Task: estimate the r2SCAN ΔSCF on r2SCAN+rVV10 geometries result for a surface O atom (bonded to 2 Al, and to N of the adsorbate; accepting an H bond from O; 0.1 Å below the adsorbate-free surface's top heavy atom) beside reacted NH (turned into NH2 (with H from the slab, on O)) on hydroxylated α-Al₂O₃(0001) surface with 15.3 bridging OH groups per nm² (adsorbate coverage of 0.73 per nm²) (remark: other products may be lower).
Answer: core-level O 1s binding energy (from the vacuum level of the adsorbate-free surface, calibrated to one measured line) 536.14 eV, core-level O 1s binding-energy shift (relative to the substrate's own line) 1.90 eV, initial-state part of the O 1s shift (relative to the substrate's own line) 1.33 eV and final-state (screening) part of the O 1s shift (relative to the substrate's own line) 0.57 eV

Task: estimate the TASK result for an O vacancy near the interface of Al2O3 on cation-terminated In0.5Ga0.5As(001) (5.8 Å into the amorphous Al2O3 from interface 2, the lower cation-terminated (001) face of In0.5Ga0.5As against Al2O3, at a site bonded to 3 Al) (remark: one site in one model; a metastable level in HSE06; not converged with the cell's size; the same calculation in HSE06 missed its lab check).
Answer: transition level above valence band of In0.5Ga0.5As (+1/0) 0.66 eV

Task: estimate the r2SCAN ΔSCF on r2SCAN+rVV10 geometries result for a C atom (in a molecule with no bond to the surface; bonded to 3 H and C) of intact adsorbed acetic acid on OH-terminated α-cristobalite SiO₂(101) bearing 4.9 single Si–OH groups per square nanometer (adsorbate coverage of 0.61 per nm²) (remark: not checked against measurements).
Answer: core-level C 1s binding-energy shift (relative to C bonded to 3 H and C in gaseous AcOH) -0.12 eV, initial-state part of the C 1s shift (relative to C bonded to 3 H and C in gaseous AcOH) 0.55 eV and final-state (screening) part of the C 1s shift (relative to C bonded to 3 H and C in gaseous AcOH) -0.67 eV

Q: What does transition-state theory on r2SCAN-D4//PBE0-D3(BJ) give for the gas-phase reaction CoHBr → Co + HBr (remark: not checked against measurements; the saddle lies below the separated products)?
A: The log10 of the high-pressure rate constant in s⁻¹ (200 °C) is -9.9, the log10 of the high-pressure rate constant in s⁻¹ (300 °C) is -5.5 and the log10 of the high-pressure rate constant in s⁻¹ (400 °C) is -2.5.

Task: estimate the B3LYP-D4/C-PCM result for the aqueous cleavage of the Ge-Si bond of Ge(OSiH3)3-SiH3 (a cluster model of SiGe under its native oxide) by HF2⁻ (3 further explicit waters, etchant at 1 mol/L, associative path) (remark: this method missed its lab check; B3LYP-D4 and ωB97M-V disagree, so the saddle may be misplaced; ωB97M-V's barriers for Ge and SiGe are far above those from measured etch rates).
Answer: Gibbs energy rise at 25 °C (between the two points that set ωB97M-V's barrier) 200.0 kJ/mol

Task: estimate the LDA result for wurtzite Al0.75Sc0.25N with Y on 16.7% of the cation sites ((0001) film at +2% biaxial strain, one quasi-random Al28Sc12Y8N48 cell) (remark: not checked against measurements).
Answer: static permittivity perpendicular to c (at fixed strain) 11.00 and static permittivity along c (at fixed strain) 17.51

Q: What does ωB97M-V/SMD//B3LYP-D4 give for H₂PO₄⁻-assisted hydrolysis of the Si–N bond in Si(NHSiH₃)₂F-NHSiH₃ (a silicon nitride cluster model) in aqueous solution (3 additional explicit water molecules, 1 M etchant, associative mechanism) (remark: this method missed its lab check; the change with temperature is unreliable; ωB97M-V's Si-N barriers are far below those from measured etch rates)?
A: The Gibbs energy barrier at 80 °C (largest rise from the reactants or any minimum reached first) is 59.6 kJ/mol, the log10 of the Eyring rate per bond in s⁻¹ (80 °C, 1 mol/L of etchant) is 4.0, the Gibbs energy barrier at 160 °C (largest rise from the reactants or any minimum reached first) is 77.7 kJ/mol and the log10 of the Eyring rate per bond in s⁻¹ (160 °C, 1 mol/L of etchant) is 3.6.

Task: estimate the harmonic transition-state theory on rev-vdW-DF2 result for the surface dissociation step SiFN(CH₃)₂* + * → SiN(CH₃)₂* + F* on Ni/Si-terminated NiSi(111) (remark: this method missed its lab check on barriers; the surface itself rearranges).
Answer: log10 of the forward rate constant in s⁻¹ (200 °C) 3.8, log10 of the forward rate constant in s⁻¹ (300 °C) 5.5 and log10 of the forward rate constant in s⁻¹ (400 °C) 6.7

Task: estimate the LAK on r2SCAN geometries result for an O atom (bonded to 1 In and 2 Ga; 3.02 Å from the defect) at interstitial H (charge +1; as a hydroxyl; nearest metals Ga at 2.4 Å, Zn at 2.5 Å, In at 2.7 Å, Ga at 2.8 Å and In at 3.1 Å) in InGaZnO₄ in the amorphous phase (remark: such values missed their lab check; a learned potential made the glass).
Answer: quadrupole coupling C_Q of ¹⁷O 4.97 MHz

Task: estimate the PBEsol on HSE06 geometries result for the point defect N_{O} in alpha-quartz GeO₂ (charge +1, spin 1, about C1 symmetry, nucleus: O with 2 Ge at 1.74 to 1.75 Å, 3.16 Å from the atom with the most spin) (remark: a lower, rearranged state exists).
Answer: isotropic ¹⁷O hyperfine coupling a -2.77 MHz, axial ¹⁷O hyperfine coupling b (A∥ = a + 2b) -1.61 MHz, quadrupole coupling eQVzz/h of ¹⁷O -7.04 MHz and net spin on the atom (in its Voronoi cell) 0.018 electrons

Task: estimate the PBEsol on r2SCAN+rVV10 geometries result for potassium substituting for barium at the 180-degree domain wall on (100) in tetragonal BaTiO₃ (a and b fixed to the SrTiO₃ lattice, q = -1, defect site (0, 0, 0) in the paraelectric reference cell, 65 Å² of wall per defect, wall kept planar as it moves) (remark: not checked against measurements).
Answer: barrier for the same area of wall without the defect 0.307 eV

Task: estimate the RPBE//r2SCAN+rVV10 result for the reaction Si(nPr)(OMe)3 → Si(nPr)(OMe)2* + OMe* (Si(nPr)(OMe)3 = trimethoxy(propyl)silane) on bare Ru(0001) slab (cell footprint 1.01 nm²) (remark: r2SCAN+rVV10 missed its lab check on barriers).
Answer: activation barrier (from the adsorbed state) 0.59 eV and transition-state energy (relative to the separated reactants) 1.20 eV